First-principles data

We ran DFT-r2SCAN on a defect pair of Ge substituting for Si and a C-on-Si antisite defect in 4H-SiC (4H polytype, charge 0, on the Si site with 4 C at 1.89 to 1.90 Å and the Si site with 4 C at 1.88 to 1.89 Å, atom: C with 4 C at 1.65 to 1.68 Å, part of the defect) and found that its Bader charge of C (ground state) is 0.10 e. When surface Al(C₂H₅)₃ splitting into Al(C₂H₅)₂ and C₂H₅, all adsorbed, on Al-terminated θ-CuAl₂(001) precovered with 1.1 hfac per nm² (1.83 nm² cell, hfac: hexafluoroacetylacetonate) is calculated with harmonic transition-state theory on RPBE//rev-vdW-DF2 (remark: the surface itself rearranges; may be too fast, as any rise to the separated fragments isn't counted), the log10 of the reaction probability per collision from the gas (300 °C, if the layer doesn't block it) is -11.8. When the etch step (*Ge)2GeBr2 + HCl(g) → (*Ge)GeBr2Cl + *GeH (HCl breaking the Ge-Ge back bond; once the site has reacted with 1 Br2) on Ge(111) capped by a monolayer of Br, one on each topmost Ge (surface area of 1.25 nm² per cell) is calculated with rev-vdW-DF2//r2SCAN+rVV10 (remark: r2SCAN+rVV10 missed its lab check on barriers; a barrierless path may exist; a higher saddle may lie on the way; an adsorbed atom starts beneath the surface; includes the strain of a crowded layer; other bonds change too; the path was followed in a higher electronic state; the saddle covers only a later part of the step; the saddle covers only part of the step), the reverse barrier is 0.61 eV. When the reaction N-SiH(NH2)2* + NH3 → N-Si(NH2)3* + H2 (co-reactant's ligand exchange; following N-H* + SiH2Cl2 → N-SiH2Cl* + HCl and then N-SiH2Cl* + NH3 → N-SiH2(NH2)* + HCl and then N-SiH2(NH2)* + NH3 → N-SiH(NH2)2* + H2; the grafted Si is bonded to one NH of the surface) on NH₂/NH-terminated β-Si₃N₄(0001) (6.0 and 6.0 nm⁻², respectively) (in-plane supercell area of 1.50 nm²) is calculated with transition-state theory on rev-vdW-DF2//r2SCAN+rVV10 (remark: r2SCAN+rVV10 missed its lab check on barriers; a higher saddle may lie on the way), the log10 of the rate constant of crossing the barrier in s⁻¹ (from the adsorbed state, 300 °C) is -2.3 and the log10 of the rate constant of crossing the barrier in s⁻¹ (from the adsorbed state, 400 °C) is -0.3.